{"compound": "a-HfO2 (initially 6.7 OH/nm²) with 1.7 OH/nm² replaced by Cl", "system": "reaction OH(surface) + HCl(g) → Cl(surface) + H2O(g), 1.20 nm² surface cell", "method": "rev-vdW-DF2//r²SCAN+rVV10", "remark": "not checked against measurements; a rebuilt layer, which a real surface needn't reach; one patch of a glass that a learned potential made", "average ΔE of reaction over the coverage range from zero to the present coverage [eV]": -0.49, "mean energy of reaction for raising the coverage from 0.8 per nm² to this value [eV]": -0.34}
{"compound": "AlN(10-10), with one NH2 on each top Al and one H on each top N, after adsorbing 1.1 HF per nm²", "system": "reaction HF(g) → HF(surface, split or whole), 0.93 nm² surface cell", "method": "RPBE//r²SCAN+rVV10", "remark": "not checked against measurements", "average ΔE of reaction over the coverage range from zero to the present coverage [eV]": -1.55}
{"compound": "initially bare Cu(111), after adsorbing 13.7 N per nm²", "system": "reaction N(g) → N(surface), 0.66 nm² cell", "method": "RPBE//r²SCAN+rVV10", "remark": "r2SCAN+rVV10 missed its lab check; a rebuilt layer, which a real surface needn't reach", "average ΔE of reaction over the coverage range from zero to the present coverage [eV]": -3.54}
{"compound": "Ge(100) slab with H surface coverage of 4.7 atoms per square nanometre, built from the bare p(2×2) surface with buckled dimers", "system": "reaction H(g) → H(surface), 1.28 nm² surface cell", "method": "r²SCAN+rVV10", "remark": "this method missed its lab check on metals", "average ΔE of reaction over the coverage range from zero to the present coverage [eV]": -2.98}
{"compound": "mono-H-terminated Si(100)-(2×1) (one H bonded to each dimer atom) following adsorption of 2.5 HCl per nm²", "system": "reaction HCl(g) → HCl(surface, split or whole), 1.18 nm² surface cell", "method": "HSE06//r²SCAN+rVV10", "remark": "r2SCAN+rVV10 missed its lab check on metals; a rebuilt layer, which a real surface needn't reach", "average ΔE of reaction over the coverage range from zero to the present coverage [eV]": -0.75, "mean energy of reaction for raising the coverage from 1.7 per nm² to this value [eV]": -0.70}
{"compound": "Ir(111) slab, initially bare, with Br surface coverage of 3.9 atoms per square nanometre", "system": "reaction 1/2 Br2(g) → Br(surface), 0.76 nm² surface cell", "method": "rev-vdW-DF2//r²SCAN+rVV10", "remark": "r2SCAN+rVV10 missed its lab check", "average ΔE of reaction over the coverage range from zero to the present coverage [eV]": -1.73, "mean energy of reaction for raising the coverage from 1.3 per nm² to this value [eV]": -1.69}
{"compound": "initially bare monoclinic ZrO2(-111), after adsorbing 0.8 HCl per nm²", "system": "reaction HCl(g) → HCl(surface, split or whole), 1.33 nm² cell", "method": "RPBE//r²SCAN+rVV10", "remark": "not checked against measurements", "average ΔE of reaction over the coverage range from zero to the present coverage [eV]": -1.17}
{"compound": "Mo(110) slab, initially bare, with F surface coverage of 10.7 atoms per square nanometre", "system": "reaction F(g) → F(surface), 0.84 nm² surface cell", "method": "r²SCAN+rVV10", "remark": "this method missed its lab check", "average ΔE of reaction over the coverage range from zero to the present coverage [eV]": -5.17}
{"compound": "initially bare α-Al2O3(0001) with 5.1 × 10¹⁴ O atoms/cm² each replaced by 2 Br", "system": "reaction O(surface) + 2 HBr(g) → 2 Br(surface) + H2O(g), 1.37 nm² surface cell", "method": "rev-vdW-DF2//r²SCAN+rVV10", "remark": "not checked against measurements; a rebuilt layer, which a real surface needn't reach", "average ΔE of reaction over the coverage range from zero to the present coverage [eV]": -0.71, "mean energy of reaction for raising the coverage from 2.9 per nm² to this value [eV]": 0.40}
{"compound": "initially bare Si0.5Ge0.5(100), with buckled dimers (p(2×2)), after adsorbing 13.1 Br per nm²", "system": "reaction HBr(g) → Br(surface) + 1/2 H2(g), 1.23 nm² cell", "method": "RPBE//r²SCAN+rVV10", "remark": "r2SCAN+rVV10 missed its lab check on metals; a rebuilt layer, which a real surface needn't reach; one random arrangement of the alloy", "average ΔE of reaction over the coverage range from zero to the present coverage [eV]": -0.64}
{"compound": "β-Si3N4(0001) with 6.0 OH and 6.0 NH per nm², in which F has replaced 0.7 OH per nm²", "system": "reaction OH(surface) + HF(g) → F(surface) + H2O(g), 1.50 nm² surface cell", "method": "RPBE//r²SCAN+rVV10", "remark": "not checked against measurements; the starting surface has a lower form", "average ΔE of reaction over the coverage range from zero to the present coverage [eV]": -0.42}
{"compound": "Al(100) slab, initially bare, with F surface coverage of 12.6 atoms per square nanometre", "system": "reaction 1/2 F2(g) → F(surface), 1.27 nm² surface cell", "method": "rev-vdW-DF2//r²SCAN+rVV10", "remark": "r2SCAN+rVV10 missed its lab check; a rebuilt layer, which a real surface needn't reach", "average ΔE of reaction over the coverage range from zero to the present coverage [eV]": -4.62, "mean energy of reaction for raising the coverage from 9.4 per nm² to this value [eV]": -4.88}